Computed values

crystal & case & functional & remark & result \\
\hline
vacuum-separated Hf$_{0.5}$Zr$_{0.5}$O$_2$ ($\bar{1}$11) slab containing 6 cation layers and constructed from the monoclinic structure (space group P21/c) & Hf and Zr in alternate planes, with 2 H2O taken up on each face, doped with 2 N for O and 1 O vacancy per 44 Å² cell, dopants in the middle layers & PBEsol on r²SCAN+rVV10 geometries & not checked against measurements & solution energy (taking up NH3 and giving off H2O) 2.923 eV per N \\
6-cation-layer (0001) free-standing slab of La$_2$O$_3$ in the hexagonal P-3m1 phase & indexed on a 3.9 × 3.9 × 6.1 Å cell, 2×2 cell, bare, doped with 2 N for O and 1 O vacancy per 53 Å² cell, dopants in the second cation layer & r²SCAN+rVV10 & not checked against measurements & solution energy (taking up NH3 and giving off H2O) 4.080 eV per N; change on doping in the vacuum-level step (face near the dopants minus far face) -0.47 eV \\
a free-standing (010) film of 6 cation layers cut from polar orthorhombic (Pca21) HfO2 & polar axis c, 2×1 cell, bare, doped with 2 N for O and 1 O vacancy per 53 Å² cell, dopants in the second cation layer at the face with the higher vacuum level before doping & one-shot HSE06 on r²SCAN+rVV10 orbitals and geometries & not checked against measurements & solution energy (taking up NH3 and giving off H2O) 2.462 eV per N \\
a free-standing (101) film of 6 cation layers cut from tetragonal (P42/nmc) ZrO2 & indexed on a 3.6 × 3.6 × 5.2 Å cell, bare, doped with 1 N for O and 1 F for O per 45 Å² cell, dopants in the second cation layer & r²SCAN+rVV10 & not checked against measurements & solution energy (taking up HF and NH3 and giving off H2O) 1.744 eV per N; change on doping in the vacuum-level step (face near the dopants minus far face) -0.57 eV \\